Relaxed structures from a DFT study of the reaction O-InMe2* + MeNH2 → O-InMe(NHMe)* + CH4 (co-reactant's ligand exchange; following O-H* + InMe3 → O-InMe2* + CH4; the grafted In is bonded to one O and one OH of the surface) on α-cristobalite SiO2(101) with 4.9 single silanols per nm²

They can include metastable forms, forms that only their symmetry keeps from distorting, and reference structures, such as a clean host or a free molecule. Many lattices were held, and may come from another functional. Learned potentials proposed many of the starting structures, and made any amorphous part.

A slab (2 C, 22 H, 1 In, 1 N, 64 O and 32 Si atoms), relaxed in r2SCAN+rVV10 with the first 40 atoms held:
122
Lattice="12.8567 0 0 -2.0524 12.6918 0 0 0 27.5" pbc="T T F"
H 7.08 2.814 6
H 3.353 5.987 6
H -0.375 9.16 6
H 8.755 12.333 6
H 1.73 0.184 6.474
H 10.859 3.357 6.474
H 7.132 6.53 6.474
H 3.405 9.703 6.474
O 5.86 1.102 7.332
O 2.133 4.275 7.332
O 11.262 7.448 7.332
O 7.535 10.621 7.332
Si 6.589 2.542 7.355
Si 2.862 5.715 7.355
Si -0.866 8.888 7.355
Si 8.264 12.061 7.355
Si 2.254 0.294 7.843
O 9.266 0.518 7.774
Si 11.383 3.467 7.843
O 5.539 3.691 7.774
Si 7.656 6.64 7.843
O 1.812 6.864 7.774
Si 3.929 9.813 7.843
O 10.942 10.037 7.774
O 0 2.816 7.898
O 9.129 5.989 7.898
O 5.402 9.162 7.898
O 1.675 12.335 7.898
Si 5.232 0.017 8.345
O 2.383 1.84 8.29
Si 1.505 3.19 8.345
O 11.512 5.013 8.29
Si 10.634 6.363 8.345
O 7.785 8.186 8.29
Si 6.907 9.536 8.345
O 4.058 11.358 8.29
O 7.806 2.577 8.414
O 4.078 5.75 8.414
O 0.351 8.923 8.414
O 9.48 12.096 8.414
Si 9.109 1.72 8.853
O 10.407 2.679 8.866
Si 5.378 4.893 8.857
O 6.681 5.849 8.864
Si 1.651 8.066 8.855
O 2.956 9.019 8.865
Si 10.777 11.236 8.853
O -0.776 12.191 8.866
O 5.227 0.647 9.836
O 1.519 3.843 9.815
O 10.652 7.004 9.825
O 6.952 10.18 9.821
O 10.543 10.65 10.338
O 8.943 1.145 10.359
O 5.194 4.341 10.366
O 1.459 7.493 10.353
O 0.068 2.177 11.24
O 9.175 5.353 11.239
O 5.455 8.515 11.203
Si 6.259 9.92 11.242
Si 4.529 0.423 11.28
Si 0.848 3.601 11.256
Si 9.971 6.766 11.26
O 1.69 11.705 11.256
O 3.571 1.666 11.639
O -0.183 4.809 11.572
O 8.949 7.975 11.587
O 5.236 11.135 11.552
Si 9.411 1.373 11.895
Si 5.64 4.554 11.911
Si 1.909 7.731 11.893
Si 11.049 10.853 11.865
O -0.353 10.205 12.06
O 10.876 0.784 12.201
O 7.114 3.949 12.181
O 3.386 7.122 12.157
O -1.679 12.421 12.224
O 9.483 2.937 12.275
O 5.763 6.125 12.293
O 2.031 9.29 12.268
O 5.727 0.409 12.396
Si 12.446 1.128 12.39
O 2.004 3.65 12.376
Si 8.664 4.323 12.389
O 11.12 6.782 12.399
Si 4.93 7.504 12.365
O 7.388 9.947 12.399
Si 1.166 10.666 12.414
Si -0.404 5.92 12.731
Si 8.724 9.09 12.742
Si 5.022 12.272 12.668
O 8.336 0.568 12.819
Si 3.307 2.779 12.808
O 0.859 6.925 12.832
O 9.984 10.094 12.832
O 4.592 3.78 12.859
O -0.111 1.789 13.848
O 8.919 5.01 13.849
O 5.178 8.259 13.803
O 1.331 11.326 13.842
H 0.823 1.779 14.127
O -0.751 5.182 14.144
H 6.083 8.178 14.143
H 5.041 10.554 14.131
O 4.739 11.479 14.111
O 2.938 2.129 14.22
H 9.839 4.98 14.156
O 8.368 8.356 14.155
H -0.335 4.326 14.309
H 8.734 7.474 14.295
H 6.201 1.771 14.453
H 3.647 1.601 14.806
In 2.725 11.557 15.307
C 5.938 1.73 15.512
N 4.703 0.938 15.683
H 5.769 2.763 15.833
H 3.053 8.941 15.806
H 6.802 1.339 16.062
C 3.095 9.802 16.473
H 4.379 1.07 16.639
H 4.078 9.852 16.941
H 2.336 9.693 17.249

A slab (2 C, 22 H, 1 In, 1 N, 64 O and 32 Si atoms), relaxed in r2SCAN+rVV10 with the first 40 atoms held:
122
Lattice="12.8567 0 0 -2.0524 12.6918 0 0 0 27.5" pbc="T T F"
H 7.08 2.814 6
H 3.353 5.987 6
H -0.375 9.16 6
H 8.755 12.333 6
H 1.73 0.184 6.474
H 10.859 3.357 6.474
H 7.132 6.53 6.474
H 3.405 9.703 6.474
O 5.86 1.102 7.332
O 2.133 4.275 7.332
O 11.262 7.448 7.332
O 7.535 10.621 7.332
Si 6.589 2.542 7.355
Si 2.862 5.715 7.355
Si -0.866 8.888 7.355
Si 8.264 12.061 7.355
Si 2.254 0.294 7.843
O 9.266 0.518 7.774
Si 11.383 3.467 7.843
O 5.539 3.691 7.774
Si 7.656 6.64 7.843
O 1.812 6.864 7.774
Si 3.929 9.813 7.843
O 10.942 10.037 7.774
O 0 2.816 7.898
O 9.129 5.989 7.898
O 5.402 9.162 7.898
O 1.675 12.335 7.898
Si 5.232 0.017 8.345
O 2.383 1.84 8.29
Si 1.505 3.19 8.345
O 11.512 5.013 8.29
Si 10.634 6.363 8.345
O 7.785 8.186 8.29
Si 6.907 9.536 8.345
O 4.058 11.358 8.29
O 7.806 2.577 8.414
O 4.078 5.75 8.414
O 0.351 8.923 8.414
O 9.48 12.096 8.414
Si 1.646 8.067 8.85
Si 9.105 1.719 8.853
O 10.409 2.672 8.867
Si 5.376 4.897 8.867
O 6.686 5.841 8.864
O 2.957 9.014 8.868
Si 10.78 11.239 8.851
O -0.774 12.194 8.864
O 5.277 0.621 9.843
O 1.539 3.829 9.825
O 10.639 6.991 9.832
O 6.986 10.145 9.831
O 1.383 7.509 10.341
O 10.572 10.673 10.347
O 8.906 1.145 10.354
O 5.164 4.398 10.395
O 0.064 2.141 11.193
O 5.511 8.43 11.197
Si 6.296 9.842 11.249
O 1.737 11.631 11.229
Si 4.59 0.34 11.273
Si 0.856 3.554 11.253
O 9.191 5.32 11.26
Si 9.974 6.742 11.278
O 5.262 11.067 11.512
O 3.604 1.574 11.6
O -0.169 4.75 11.596
O 8.963 7.951 11.629
Si 9.374 1.346 11.891
Si 1.884 7.686 11.867
Si 11.059 10.875 11.879
Si 5.602 4.583 11.951
O 3.355 7.049 12.012
O 10.854 0.759 12.138
O -0.341 10.231 12.1
O 7.079 3.969 12.166
O 9.428 2.901 12.307
O 2.011 9.233 12.321
O -1.667 12.443 12.264
O 5.749 0.307 12.424
Si 12.406 1.125 12.355
O 2.004 3.534 12.393
Si 8.633 4.307 12.405
O 5.679 6.122 12.449
O 11.143 6.739 12.395
Si 4.855 7.526 12.395
O 7.404 9.879 12.426
Si 1.195 10.638 12.416
Si 3.336 2.683 12.75
Si -0.4 5.869 12.746
Si 5.055 12.164 12.667
O 8.341 0.495 12.818
O 0.865 6.872 12.83
Si 8.77 9.073 12.791
O 9.989 10.131 12.828
O 4.569 3.721 12.863
O 4.932 8.422 13.731
O -0.223 1.849 13.804
O 1.423 11.357 13.828
O 8.835 4.99 13.868
H 5.109 10.335 13.949
H 3.19 0.945 14.132
H 0.685 1.814 14.138
O 3.017 1.9 14.148
O 4.83 11.277 14.062
H -0.473 4.203 14.236
O -0.713 5.136 14.168
H 9.745 5.098 14.176
H 8.254 7.543 14.326
O 8.69 8.399 14.258
H 4.134 8.601 14.453
H 1.314 8.462 14.835
In 2.875 11.141 15.278
H 2.295 7.153 15.481
N 3.226 9.063 15.509
C 2.027 8.206 15.62
H 5.564 0.966 15.955
H 3.794 8.921 16.342
C 5.025 0.194 16.506
H 1.518 8.305 16.584
H 4.018 0.552 16.718
H 3.493 12.679 17.44

A slab (2 C, 22 H, 1 In, 1 N, 64 O and 32 Si atoms), relaxed in r2SCAN+rVV10 with the first 40 atoms held:
122
Lattice="12.8567 0 0 -2.0524 12.6918 0 0 0 27.5" pbc="T T F"
H 7.08 2.814 6
H 3.353 5.987 6
H -0.375 9.16 6
H 8.755 12.333 6
H 1.73 0.184 6.474
H 10.859 3.357 6.474
H 7.132 6.53 6.474
H 3.405 9.703 6.474
O 5.86 1.102 7.332
O 2.133 4.275 7.332
O 11.262 7.448 7.332
O 7.535 10.621 7.332
Si 6.589 2.542 7.355
Si 2.862 5.715 7.355
Si -0.866 8.888 7.355
Si 8.264 12.061 7.355
Si 2.254 0.294 7.843
O 9.266 0.518 7.774
Si 11.383 3.467 7.843
O 5.539 3.691 7.774
Si 7.656 6.64 7.843
O 1.812 6.864 7.774
Si 3.929 9.813 7.843
O 10.942 10.037 7.774
O 0 2.816 7.898
O 9.129 5.989 7.898
O 5.402 9.162 7.898
O 1.675 12.335 7.898
Si 5.232 0.017 8.345
O 2.383 1.84 8.29
Si 1.505 3.19 8.345
O 11.512 5.013 8.29
Si 10.634 6.363 8.345
O 7.785 8.186 8.29
Si 6.907 9.536 8.345
O 4.058 11.358 8.29
O 7.806 2.577 8.414
O 4.078 5.75 8.414
O 0.351 8.923 8.414
O 9.48 12.096 8.414
Si 9.106 1.719 8.851
O 10.409 2.674 8.868
Si 5.376 4.896 8.866
O 6.686 5.841 8.865
Si 1.647 8.067 8.85
O 2.956 9.015 8.868
Si 10.78 11.239 8.851
O -0.774 12.194 8.865
O 5.28 0.622 9.842
O 1.54 3.831 9.824
O 10.63 6.989 9.834
O 6.983 10.15 9.828
O 8.91 1.137 10.348
O 1.393 7.509 10.343
O 10.575 10.674 10.348
O 5.163 4.387 10.389
O 0.065 2.145 11.194
O 5.518 8.432 11.199
Si 6.295 9.848 11.247
O 1.745 11.632 11.233
Si 4.593 0.343 11.273
Si 0.857 3.558 11.254
O 9.184 5.334 11.283
Si 9.973 6.751 11.288
O 5.256 11.069 11.514
O 3.602 1.573 11.6
O -0.167 4.754 11.599
O 8.972 7.967 11.646
Si 9.383 1.345 11.883
Si 5.61 4.568 11.943
Si 1.895 7.686 11.869
Si 11.069 10.877 11.877
O 3.366 7.05 12.022
O 10.86 0.753 12.134
O -0.331 10.231 12.097
O 7.083 3.943 12.153
O 9.442 2.902 12.286
O 2.024 9.233 12.322
O -1.655 12.445 12.26
O 5.751 0.315 12.425
Si 12.411 1.125 12.353
O 2.006 3.536 12.394
Si 8.631 4.298 12.409
O 5.696 6.11 12.43
O 11.15 6.746 12.398
Si 4.873 7.514 12.391
O 7.406 9.898 12.42
Si 1.205 10.636 12.417
Si 3.337 2.684 12.749
Si -0.394 5.874 12.749
Si 5.059 12.175 12.663
O 8.347 0.501 12.813
O 0.873 6.875 12.831
Si 8.772 9.097 12.799
O 10.005 10.136 12.836
O 4.574 3.717 12.861
O 4.982 8.39 13.74
O -0.223 1.844 13.805
O 1.43 11.349 13.832
O 8.806 4.942 13.889
H 5.144 10.363 13.964
H 3.193 0.948 14.134
H 0.686 1.812 14.139
O 3.017 1.902 14.147
O 4.843 11.296 14.066
H -0.478 4.208 14.237
O -0.697 5.147 14.175
H 9.705 5.129 14.19
O 8.674 8.453 14.278
H 8.005 7.776 14.42
H 4.184 8.592 14.447
H 1.352 8.464 14.846
In 2.886 11.143 15.28
H 2.354 7.153 15.455
N 3.267 9.072 15.503
C 2.078 8.202 15.615
H 5.49 1 15.903
H 3.841 8.931 16.332
C 5.026 0.207 16.493
H 1.582 8.279 16.588
H 4.019 0.518 16.769
H 5.616 0.033 17.392

A slab (2 C, 22 H, 1 In, 1 N, 64 O and 32 Si atoms), relaxed in r2SCAN+rVV10 with the first 40 atoms held:
122
Lattice="12.8567 0 0 -2.0524 12.6918 0 0 0 27.5" pbc="T T F"
H 7.08 2.814 6
H 3.353 5.987 6
H -0.375 9.16 6
H 8.755 12.333 6
H 1.73 0.184 6.474
H 10.859 3.357 6.474
H 7.132 6.53 6.474
H 3.405 9.703 6.474
O 5.86 1.102 7.332
O 2.133 4.275 7.332
O 11.262 7.448 7.332
O 7.535 10.621 7.332
Si 6.589 2.542 7.355
Si 2.862 5.715 7.355
Si -0.866 8.888 7.355
Si 8.264 12.061 7.355
Si 2.254 0.294 7.843
O 9.266 0.518 7.774
Si 11.383 3.467 7.843
O 5.539 3.691 7.774
Si 7.656 6.64 7.843
O 1.812 6.864 7.774
Si 3.929 9.813 7.843
O 10.942 10.037 7.774
O 0 2.816 7.898
O 9.129 5.989 7.898
O 5.402 9.162 7.898
O 1.675 12.335 7.898
Si 5.232 0.017 8.345
O 2.383 1.84 8.29
Si 1.505 3.19 8.345
O 11.512 5.013 8.29
Si 10.634 6.363 8.345
O 7.785 8.186 8.29
Si 6.907 9.536 8.345
O 4.058 11.358 8.29
O 7.806 2.577 8.414
O 4.078 5.75 8.414
O 0.351 8.923 8.414
O 9.48 12.096 8.414
Si 9.105 1.719 8.855
O 10.408 2.676 8.865
Si 5.377 4.888 8.853
O 6.678 5.848 8.868
Si 1.651 8.071 8.856
O 2.96 9.015 8.867
Si 10.778 11.24 8.854
O -0.774 12.192 8.867
O 5.283 0.666 9.813
O 1.537 3.827 9.827
O 10.661 6.999 9.828
O 6.903 10.166 9.83
O 5.174 4.29 10.342
O 8.914 1.15 10.354
O 1.453 7.544 10.377
O 10.558 10.679 10.353
Si 4.6 0.389 11.241
O 0.053 2.163 11.223
O 9.17 5.347 11.226
O 1.784 11.651 11.186
Si 0.864 3.567 11.264
Si 9.976 6.752 11.263
O 5.473 8.535 11.315
Si 6.249 9.966 11.29
O 3.544 1.585 11.527
O -0.135 4.793 11.598
O 8.973 7.969 11.6
O 5.247 11.178 11.623
Si 9.37 1.364 11.895
Si 5.63 4.488 11.882
Si 1.9 7.748 11.919
Si 11.058 10.878 11.882
O 10.845 0.756 12.145
O 7.114 3.912 12.141
O -0.321 10.273 12.071
O 5.72 6.06 12.24
O 3.369 7.128 12.184
O 9.505 2.938 12.258
O -1.691 12.443 12.283
O 5.736 0.453 12.383
Si 12.389 1.133 12.372
O 2.012 3.55 12.405
Si 8.658 4.304 12.366
O 11.13 6.743 12.402
Si 4.932 7.455 12.391
O 2.006 9.292 12.393
O 7.439 9.977 12.386
Si 1.204 10.721 12.398
Si 3.334 2.661 12.718
Si 8.744 9.097 12.744
O 8.321 0.605 12.849
O 4.589 3.682 12.829
Si -0.391 5.9 12.75
O 10.029 10.075 12.845
Si 5.002 12.275 12.815
O 0.853 6.935 12.861
O -0.234 1.849 13.825
O 8.878 5.006 13.827
O 1.392 11.503 13.782
O 5.151 8.035 13.907
H 3.125 0.874 14.017
O 3.041 1.843 14.101
H 6.056 8.287 14.145
H 0.675 1.802 14.157
H -0.431 4.225 14.231
H 9.784 4.961 14.166
O -0.694 5.153 14.169
O 8.382 8.366 14.158
O 4.732 11.578 14.216
H 8.681 7.456 14.268
H 3.721 8.817 14.828
H 2.09 8.87 14.799
In 2.94 11.425 15.181
N 2.9 9.173 15.337
H 2.796 7.503 16.663
C 2.86 8.593 16.694
H 4.436 0.813 16.794
C 2.536 12.447 17.013
H 3.766 8.876 17.231
H 1.999 8.984 17.237
H 1.634 12.047 17.478
H 3.378 12.342 17.697

A slab (2 C, 22 H, 1 In, 1 N, 64 O and 32 Si atoms), relaxed in r2SCAN+rVV10 with the first 40 atoms held:
122
Lattice="12.8567 0 0 -2.0524 12.6918 0 0 0 27.5" pbc="T T F"
H 7.08 2.814 6
H 3.353 5.987 6
H -0.375 9.16 6
H 8.755 12.333 6
H 1.73 0.184 6.474
H 10.859 3.357 6.474
H 7.132 6.53 6.474
H 3.405 9.703 6.474
O 5.86 1.102 7.332
O 2.133 4.275 7.332
O 11.262 7.448 7.332
O 7.535 10.621 7.332
Si 6.589 2.542 7.355
Si 2.862 5.715 7.355
Si -0.866 8.888 7.355
Si 8.264 12.061 7.355
Si 2.254 0.294 7.843
O 9.266 0.518 7.774
Si 11.383 3.467 7.843
O 5.539 3.691 7.774
Si 7.656 6.64 7.843
O 1.812 6.864 7.774
Si 3.929 9.813 7.843
O 10.942 10.037 7.774
O 0 2.816 7.898
O 9.129 5.989 7.898
O 5.402 9.162 7.898
O 1.675 12.335 7.898
Si 5.232 0.017 8.345
O 2.383 1.84 8.29
Si 1.505 3.19 8.345
O 11.512 5.013 8.29
Si 10.634 6.363 8.345
O 7.785 8.186 8.29
Si 6.907 9.536 8.345
O 4.058 11.358 8.29
O 7.806 2.577 8.414
O 4.078 5.75 8.414
O 0.351 8.923 8.414
O 9.48 12.096 8.414
Si 9.112 1.722 8.852
O 10.406 2.682 8.866
Si 5.377 4.892 8.861
O 6.68 5.849 8.864
Si 1.651 8.065 8.853
O 2.955 9.021 8.866
Si 10.777 11.236 8.852
O -0.774 12.189 8.866
O 5.228 0.638 9.84
O 1.513 3.858 9.805
O 10.648 7.006 9.825
O 6.946 10.177 9.823
O 10.537 10.648 10.336
O 8.967 1.148 10.363
O 5.191 4.34 10.369
O 1.463 7.489 10.35
O 0.065 2.205 11.244
O 9.13 5.383 11.236
O 5.425 8.538 11.219
Si 6.242 9.934 11.241
Si 4.505 0.463 11.279
Si 0.847 3.629 11.251
Si 9.951 6.781 11.255
O 1.659 11.747 11.29
O -0.195 4.838 11.548
O 5.232 11.166 11.538
O 3.568 1.722 11.602
O 8.942 8.005 11.571
Si 9.424 1.403 11.899
Si 5.61 4.555 11.922
Si 1.895 7.741 11.891
Si 11.03 10.871 11.863
O -0.375 10.214 12.074
O 7.089 3.958 12.204
O 3.366 7.139 12.191
O 2.019 9.308 12.241
O -1.69 12.438 12.204
O 10.885 0.833 12.255
O 9.471 2.971 12.261
O 5.744 6.134 12.282
O 5.706 0.431 12.404
Si 12.469 1.16 12.409
O 2.004 3.705 12.36
Si 8.638 4.347 12.388
O 11.09 6.782 12.406
Si 4.916 7.511 12.378
O 7.366 9.961 12.406
Si 1.145 10.672 12.411
Si 5.016 12.31 12.644
Si -0.421 5.932 12.72
Si 8.709 9.108 12.735
O 8.328 0.603 12.812
Si 3.27 2.781 12.836
O 0.828 6.958 12.827
O 9.961 10.121 12.834
O 4.569 3.791 12.878
O 8.908 5.029 13.849
O 5.186 8.253 13.821
O -0.023 1.803 13.855
O 1.311 11.279 13.871
H 0.936 1.819 14.082
H 9.834 5.004 14.137
O -0.751 5.181 14.131
H 6.104 8.183 14.129
O 8.36 8.355 14.142
H 5.106 10.616 14.142
O 4.739 11.516 14.098
O 2.909 2.072 14.193
H -0.318 4.331 14.287
H 8.713 7.463 14.256
H 6.13 1.833 14.43
H 3.842 1.418 14.98
In 2.74 11.524 15.253
C 5.876 1.78 15.488
N 4.652 0.96 15.65
H 5.693 2.8 15.832
H 6.724 1.363 16.037
H 3.615 9.149 16.132
H 4.313 1.077 16.602
C 3.29 10.034 16.68
H 2.435 9.775 17.304
H 4.104 10.395 17.31
